Simulation summary

r²SCAN predicts that an O atom (neighbours Ga at 1.77 Å (which has 4 O), Zn at 1.96 Å (4 O), Zn at 1.97 Å (4 O); 2.96 Å from the defect) at an O vacancy holding one H (charge +1; as H on metal; the missing O was bonded to 2 Ga and 1 Zn; nearest metals Ga at 1.8 Å, Zn at 2.0 Å, Ga at 2.7 Å, Zn at 3.1 Å and Zn at 3.6 Å) in amorphous InGaZnO4 of low density (5.24 g/cm³) (remark: such values missed their lab check; a learned potential made the glass; the sign means little, as η is near 1) has a C_Q(¹⁷O) of -4.59 MHz and an asymmetry η_Q of the quadrupole coupling tensor of 0.96.
ωB97M-V//ωB97X-D3(BJ) gives the gas-phase dissociative ionization e⁻ + PH2(OEt) → PH(OEt) + H⁺ + 2 e⁻ (remark: not checked against measurements) a minimum energy thermochemically required for the reaction at 0 K of 16.77 eV.
RPBE//rev-vdW-DF2 predicts that the reaction CH3CH2CH2CH3* → CH3CH2CH2CH2* + H* on Ni(111) has an apparent activation energy relative to the gas-phase reactant of 1.36 eV.
r²SCAN predicts that an O atom (bonded to 1 Ga and 3 Zn; 2.92 Å from the defect) at an O vacancy holding one H (charge -1; as H on metal; the missing O was bonded to 1 Ga and 2 Zn; nearest metals Zn at 1.6 Å, Zn at 1.7 Å, Zn at 2.1 Å, Zn at 2.2 Å and Zn at 3.3 Å) in amorphous multicomponent oxide with In, Ga and Zn cations in a mole ratio of 1:1:4 (remark: not checked against measurements; a learned potential made the glass; it may ionize in a larger cell; metals trap two of the electrons, and in HSE06 such forms are almost never as stable as charge +1; includes a lasting rearrangement of the glass; without the cell's charged background, about 0.2 eV higher per unit of positive charge; with the core hole its sign may differ) has an initial-state contribution to the O 1s binding energy shift from the average over O atoms in the defect-free film of 0.31 eV and an initial-state O 1s core-level shift (CLS) from the same atom's binding energy in the pristine structure of 0.04 eV.
r²SCAN+rVV10 gives a C atom (in C4H12N2Sn, which has no bond to the surface; bonded to 3 H and N; one of 4 alike) of reacted Sn(NMe2)4 (split into C4H12N2Sn (with no bond to the surface), C2H6N (on Si) and C3H9N (with CH3 from the slab, with no bond to the surface)) on (101) face of alpha-cristobalite SiO₂ with 2.4 O-bound trimethylsilyl groups and 2.4 OH groups per square nanometre (coverage 0.61 per nm²) (remark: one of several forms of this termination; other products may be lower) a distance from C to its nearest bonded H neighbour of 1.09 Å, a maximum C–H bond length of 1.11 Å, a C-N bond distance of 1.44 Å and a height above the topmost non-hydrogen atom of the adsorbate-free surface of 2.2 Å.
transition-state theory on r²SCAN+rVV10 predicts that the reaction Et2S → C4H9S* + H* (by C-H scission, with the H going to the surface's N; Et2S = diethyl sulfide) on clean (100)-oriented TiN surface (1.16 nm² cell, gas at 10 Pa) (remark: this method missed its lab check on sticking probabilities; with estimated vibrations) has a log10(A / s⁻¹) for the reaction from the adsorbed state at 250 °C of 14.3 and a log10(k/s⁻¹) from the adsorbed state at 250 °C of 3.7.
transition-state theory on r²SCAN+rVV10 (no better than guessing on published processes) predicts that the initial uptake of Si2Cl6 after the inhibitor aniline (100 Pa; a layer with a one-molecule gap in each cell wherever it stays) on bare W(110) versus amorphous Si3N4 with 4.3 NH2 and 4.3 NH per nm² (precursor at 10 Pa) (remark: this method missed its lab check on sticking probabilities; first steps on ideal surfaces, not a film's selectivity; one patch of a glass that a learned potential made; the slab has a lower form; this approach missed its lab check on selectivity; uptake on W(110) may be too high) has a log10(R_W(110)/R_Si₃N₄) for uptake at 250 °C of 1.7, a log10(R_W(110)/R_Si₃N₄) for uptake at 400 °C of 2.7 and a log10(R_W(110)/R_Si₃N₄) for uptake at 550 °C of 3.4.
RPBE predicts that Mo_Si substitutional defect at the coincidence-site interface of tetragonal-phase MoSi₂(110) and Ta-terminated WC-structured TaN(0001) (one antisite atom per 0.71 nm², matched at 4:9 surface cells, rotated by 0.1°, TaN strained by 2.8% and 2.5%) (remark: the same calculation in r2SCAN missed its lab check; an idealized interface, with no sites tried inside the TaN; the conductor would break within itself first) has a Rice–Wang cohesion change ΔW_sep per antisite atom on the TaN fracture surface (negative means embrittling, positive means strengthening) of 1.19 eV.
PBE0-D3(BJ)/SMD//B3LYP-D4 with no outer waters and a literature proton hydration energy predicts that the aqueous half-reaction [Cu(C3H4N2)2(H2O)4]²⁺ + e⁻ ⇌ [Cu(C3H4N2)2]⁺ + 4 H2O (ligand, in any protonation state: pyrazole) (remark: the same calculation in ωB97M-V/SMD missed its lab check; the method's mean absolute error on like measurements is 0.38 V) has a standard redox potential (vs. SHE) of 0.79 V.
B2GP-PLYP-D3(BJ)//ωB97X-D3(BJ) predicts that the gas-phase dissociative electron attachment e⁻ + Ni(MeCp)(allyl) → Ni(allyl) + MeCp⁻ (remark: not checked against measurements) has a minimum energy thermochemically required for the reaction at 0 K of 2.66 eV.
HSE06 on r²SCAN geometries predicts that an O atom (bonded to 1 In and 2 Ga; 2.29 Å from the defect) at an O vacancy holding one H (charge -1; as H on metal; the missing O was bonded to 2 In, 1 Ga and 1 Zn; nearest metals Zn at 1.9 Å, Ga at 2.0 Å, In at 2.1 Å, In at 2.4 Å and Ga at 3.4 Å) in amorphous multicomponent oxide with In, Ga and Zn cations in a mole ratio of 3:1:2 (remark: such values missed their lab check; a learned potential made the glass; it may ionize in a larger cell; metals trap two of the electrons, and in HSE06 such forms are almost never as stable as charge +1) has a C_Q(¹⁷O) of -4.76 MHz.
CCSD(T)//ωB97X-D3(BJ) predicts that the gas-phase dissociation InEtCl2 → InEtCl + Cl (remark: not checked against measurements) has a bond strength (BDE, 0 K) of 3.89 eV.